r²SCAN+rVV10 gives orthorhombic ordered Mg0.8Zn0.2Se in Cmc21 a density of 3.66 g/cm³, an energy above competing phases of 23 meV/atom and a cohesive energy of 3.57 eV/atom.
r²SCAN gives quadruple perovskite PrCu3Mn4O12 a density of 6.39 g/cm³, an energy above competing phases of -3 meV/atom and a states at Fermi level of 0.20 per eV per atom.
r²SCAN+rVV10 predicts that PbSe in Cmcm has a density of 8.36 g/cm³, an energy above competing phases of 35 meV/atom and a cohesive energy of 3.54 eV/atom. In the lab, PbSe (Fm-3m) shows a cohesive energy of 523 kJ/mol, or 2.71 eV per atom (heats of formation). In the lab, PbSe (rock salt, Fm-3m) shows a density of 8.26 g/cm³.
r²SCAN gives cubic Zr4GeSb3 in Pm-3m a density of 6.97 g/cm³, an energy above competing phases of 145 meV/atom, a cohesive energy of 4.97 eV/atom and a states at Fermi level of 0.58 per eV per atom.
r²SCAN predicts that monoclinic YTh3 in C2/m has a density of 10.12 g/cm³, an energy above competing phases of 45 meV/atom, a cohesive energy of 5.44 eV/atom and a states at Fermi level of 1.34 per eV per atom.
r²SCAN gives orthorhombic Zr4BN2 in Cmcm a density of 6.72 g/cm³, an energy above competing phases of 56 meV/atom, a cohesive energy of 6.84 eV/atom and a states at Fermi level of 0.31 per eV per atom.
r²SCAN gives cubic LiAlSi in F-43m a density of 1.98 g/cm³, an energy above competing phases of 152 meV/atom and a cohesive energy of 3.38 eV/atom.
r²SCAN+D4 predicts that trigonal MoTeS in P-3m1 has a density of 6.48 g/cm³ and an energy above competing phases of 75 meV/atom.
r²SCAN gives orthorhombic Al3BN4 in Pmn21 a density of 3.35 g/cm³, an energy above competing phases of 172 meV/atom and a cohesive energy of 5.91 eV/atom.
r²SCAN gives minrecordite (CaZn(CO3)2) a density of 3.50 g/cm³, an energy above competing phases of 0 meV/atom and a cohesive energy of 5.56 eV/atom. Measurements on it find a density of 3.445 g/cm³ (minrecordite, calculated from measured cell, X-ray density).
r²SCAN gives BaAl12O19 in P63mc a density of 4.24 g/cm³, an energy above competing phases of 11 meV/atom and a cohesive energy of 6.41 eV/atom. In the lab, BaAl12O19 (P63/mmc) shows a density of 3.64 g/cm³ (293 K).
r²SCAN+rVV10 gives tetragonal AgCd2GaTe4 in I-42m a density of 5.86 g/cm³, an energy above competing phases of 6 meV/atom and a cohesive energy of 2.76 eV/atom.
r²SCAN gives trigonal LiAsTeO6 in P-31c a density of 5.06 g/cm³, an energy above competing phases of -13 meV/atom and a cohesive energy of 4.01 eV/atom.
r²SCAN predicts that orthorhombic Er3CSe2 in Immm has a density of 9.03 g/cm³, an energy above competing phases of 28 meV/atom and a states at Fermi level of 0.26 per eV per atom.
r²SCAN predicts that trigonal Li6ZnGe2 in P3m1 has a density of 3.19 g/cm³, an energy above competing phases of 34 meV/atom, a cohesive energy of 2.42 eV/atom and a states at Fermi level of 0.14 per eV per atom.
r²SCAN+rVV10 gives CuGa2AsTe2 in Cmc21 a density of 5.74 g/cm³, an energy above competing phases of 101 meV/atom and a cohesive energy of 3.30 eV/atom.
r²SCAN gives TiGe in Pnma (no spin) a density of 6.28 g/cm³, a cohesive energy of 4.91 eV/atom and a states at Fermi level of 0.218 per eV per atom. When TiGe (orthorhombic, Pmm2) is measured, the density is 5.86 g/cm³.
r²SCAN gives chalcopyrite CdSiAs2 a density of 5.03 g/cm³, an energy above competing phases of -48 meV/atom and a cohesive energy of 3.07 eV/atom. When CdSiAs2 (I-42d) is measured, the density is 5.12 g/cm³ (chalcopyrite, 298 K, X-ray).
r²SCAN predicts that monoclinic La3ZnGaGe4 in Cm has a density of 6.65 g/cm³, an energy above competing phases of 15 meV/atom, a cohesive energy of 4.32 eV/atom and a states at Fermi level of 0.20 per eV per atom.
r²SCAN gives monoclinic ordered Ta0.5Nb0.5C in C2/m a density of 11.06 g/cm³, an energy above competing phases of 18 meV/atom, a cohesive energy of 8.07 eV/atom and a states at Fermi level of 0.34 per eV per atom.
r²SCAN+U predicts that Mg2NiTa2O8 in C2/c has a density of 6.96 g/cm³ and an energy above competing phases of 28 meV/atom.
r²SCAN+U predicts that V2(SO4)3 in R-3 has a density of 2.94 g/cm³ and an energy above competing phases of -73 meV/atom.
GGA-PBEsol predicts that Mn8Ge in I4/mmm has a density of 8.61 g/cm³, an energy above competing phases of 41 meV/atom and a states at Fermi level of 0.98 per eV per atom.
r²SCAN predicts that Sc4O4SeS2 in Amm2 has a density of 4.02 g/cm³, an energy above competing phases of 83 meV/atom and a cohesive energy of 6.22 eV/atom.